Compound	Symmetry	System	Theory	Surface formation energy [J m⁻²]
YWO3N	P41	(101) surface	DFT-r2SCAN	1.12
thortveitite-type scandium digermanate	-	(111)-oriented surface	DFT-r2SCAN	1.13
Ga2Hg	P-3m1	(01-11)-oriented surface	r2SCAN+rVV10	0.45
Ti2GeO6	Pbcn	(210) surface	DFT-r2SCAN	1.13